Computed values

Within PBEsol, a sheet of ordered SnS<sub>0.5</sub>Se<sub>1.5</sub> (remark: doubtful) is found to have an ionization energy of 5.99 eV.
The point defect V<sub>Hf</sub><sup>0</sup> (next to 6 N) in TiHf<sub>2</sub>CN<sub>2</sub> (P3m1) (24-atom supercell, elemental reference states) was studied in PBE, where its E<sub>f</sub> equals 3.03 eV.
Within PBEsol, WNbS<sub>2</sub>Se<sub>2</sub> (P-6m2) is found to have a D(E) averaged from about 0.4 eV below to about 0.4 eV above E<sub>F</sub> of 0.400 states/eV per atom.
A sheet of ordered W<sub>0.5</sub>Mo<sub>0.5</sub>Se<sub>2</sub> (Pmma) (1-layer) was studied in HSE06@PBE, where its ionization energy equals 5.32 eV.